Computed values

## (100)-oriented Ag2CuSbTe4 surface (space group #121), 9.3 Å film
GGA-PBEsol results
computed band gap: 0.00 eV